Crystal & Case & Theory & Remark & Core-level Ru 3d5/2 binding-energy shift (relative to the substrate's own line) [eV] & Initial-state part of the Ru 3d5/2 shift (relative to the substrate's own line) [eV] & Final-state (screening) part of the Ru 3d5/2 shift (relative to the substrate's own line) [eV] \\
\hline
bare, unpassivated (110) RuAl & surface Ru atom (bonded to 6 Al and 4 Ru, and to 2 C and Co of the adsorbate; 0.2 Å above the adsorbate-free surface's top heavy atom) beside intact adsorbed Co(CO)3(NO), at a coverage of 1.00/nm² & r²SCAN ΔSCF on r²SCAN+rVV10 geometries & its lab check passed, but had no case like this; at best metastable, as a reacted form is lower & 0.62 & 0.55 & 0.07 \\